Simulation summary

## P replacing Cu at the (112)[11̄0] STGB in θ-CuAl₂, lowest-energy site, one solute atom per 0.83 nm²
DFT-r2SCAN results
solute-to-nearest-Al distance for the P solute: 2.37 angstrom
solute-to-nearest-Cu distance for the P solute: 2.42 angstrom
V_Vor(P solute): 14.7 Å^3